[r2SCAN] hexagonal KTiCl3 in P63/mmc, no. 194: electronic density of states near the Fermi level (within about 0.2 eV) = 0.388 states/eV per atom, spin polarization P close to the Fermi level = 85.43 %, maximum local spin moment = 0.914 Bohr magnetons
[HSE06] tetragonal TiNb4 in I4/m, no. 87, lattice fixed to that of TiMo4: electronic density of states near the Fermi level (within about 0.2 eV) = 1.105 states/eV per atom